| formula | space group | system | functional | result |
|---|---|---|---|---|
| Mn7Ni2Al7 | P4/mmm | - | r2SCAN meta-GGA | modulus of rigidity (G) 81 GPa; Young modulus 190 GPa |
| AuTi15O32 | P-1 | - | r2SCAN meta-GGA | theoretical density 4.68 g/cm3; formation energy with respect to competing phases 43 meV per atom; cohesive energy of the solid 6.51 eV per atom |
| LiZn2GaS4 | Pmn21 | - | HSE06 hybrid DFT | computed minimum vertical gap between the valence and conduction bands 3.86 eV |
| RbLa4InTe4 | C2/m | - | r²SCAN+rVV10 | modulus of rigidity (G) 21 GPa; Young modulus 53 GPa |
| Y5Rh4 | Pnma | - | r2SCAN meta-GGA | theoretical density 7.18 g/cm3; formation energy with respect to competing phases 13 meV per atom; cohesive energy of the solid 5.51 eV per atom; N(EF) 0.39 per eV per atom |
| double perovskite Sr2CaWO6 | P2_1/c | - | r²SCAN, with faces that a learned potential relaxed and DFT didn't | nanoparticle formation energy ΔEf at a size of 5 nm, using slab models relaxed only with a machine-learned interatomic potential -2.919 eV per atom |
| Sr3Sc2O5Cl2 | I4/mmm | - | r2SCAN meta-GGA | modulus of rigidity (G) 47 GPa; Young modulus 117 GPa |
| Y6Hf12Ga4N9 | C2/m | - | r2SCAN meta-GGA | theoretical density 10.10 g/cm3; formation energy with respect to competing phases 22 meV per atom; cohesive energy of the solid 6.37 eV per atom; N(EF) 0.38 per eV per atom |
| TiWMnCo3Ge3 | Pmn21 | (010) surface | RPBE | RPBE adsorption energy of N -0.01 eV |
| Tm3Ru2(001) surface | I4/mmm | - | r2SCAN meta-GGA | WF 2.78 eV |
| W7OsC8 | P-6m2 | - | r2SCAN meta-GGA | theoretical density 15.81 g/cm3; formation energy with respect to competing phases 69 meV per atom; cohesive energy of the solid 7.89 eV per atom; N(EF) 0.16 per eV per atom |
| CuNbO3 | C2/m | (110) surface | r2SCAN meta-GGA | E_surf 0.59 J m-2 |